[r2SCAN+U] Cu₂FeAlO₅ in P2/c: maximum local magnetic moment = 3.85 μB, μ_0M_s = 0.00 T, energy change from FM to the most stable non-FM ordering = -117 meV per magnetic atom